Simulation summary

rev-vdW-DF2 predicts that the (101̄0) facet of merenskyite (palladium ditelluride) (7.1 Å film) (remark: doubtful: it includes the strain energy of another functional's geometry) has a surface energy of 0.53 J/m².

DFT (PBEsol) gives the (110) facet of zinc blende aluminum monophosphide (space group F4̄3m, #216) (7.7 Å film) a surface energy of 0.99 J/m².

DFT (r2SCAN) predicts that the (010) facet of intermetallic WMo (space group Cmme, #67) (6.7 Å film) (remark: doubtful: it includes the strain energy of another functional's geometry) has a surface energy of 3.33 J/m².

EAM (force field) predicts that the (111) facet of intermetallic Al₃Ag (space group Pm3̄m, #221) (4.7 Å film) has a surface energy of 0.97 J/m².

DFT (PBEsol) predicts that the (001) facet of rock salt sodium bromide (14.8 Å film) has a surface energy of 0.14 J/m². When it is measured, the surface energy is 0.178 J/m² ((001) face, extrapolated to 0 K, cleavage or contact angle).

MACE-MPA-0 (machine-learned potential) predicts that the (112̄0) facet of intermetallic NiAl₆ (space group R3̄m, #166) (4.2 Å film) has a surface energy of 1.09 J/m².

DFT (PBEsol) gives the (001) surface of beta-TaNO (space group P21/c) (10.3 Å film) (remark: doubtful: it includes the strain energy of another functional's geometry) a surface energy of 1.93 J/m².

DFT (PBE) gives the (110) surface of CuAl (space group P4/mmm) (10.3 Å film) a surface energy of 1.12 J/m².

DFT (LDA) gives the (100) facet of IrPtSi₂ (iridium platinum silicide) (space group Pmn2₁, #31) (5.3 Å film) a surface energy of 2.22 J/m².

DFT (PBEsol) gives the (112̄0) facet of LiScTe₂ (lithium scandium telluride) (space group R3m, #160) (6.9 Å film) a surface energy of 0.41 J/m².

DFT (LDA) predicts that the (100) facet of ZrTiSi₂ (zirconium titanium silicide) (space group Pmn2₁, #31) (3.7 Å film) (remark: doubtful: it includes the strain energy of another functional's geometry) has a surface energy of 2.23 J/m².

MACE-MPA-0 (machine-learned potential) predicts that the (0001) facet of eta-TiNi₃ (space group P6₃/mmc, #194) (14.6 Å film) has a surface energy of 1.94 J/m².

DFT (PBEsol) predicts that the (010) facet of Ga₃AlN₃P (space group Cm, #8) (5.0 Å film) has a surface energy of 1.15 J/m².

PET-OMAD-S (machine-learned potential) gives the (112̄0) facet of VNbN₂ (vanadium niobium nitride) (space group P3m1, #156) (9.3 Å film) a surface energy of 1.41 J/m².

DFT (PBEsol) gives the (112̄0) facet of In₄AlP₅ (indium aluminum phosphide) (space group R3m, #160) (4.1 Å film) a surface energy of 0.59 J/m².

revPBE+D3(BJ) predicts that the (0001) facet of hexagonal trirubidium antimonide (space group P6₃/mmc, #194) (22.3 Å film) (remark: doubtful: it includes the strain energy of another functional's geometry) has a surface energy of 0.27 J/m².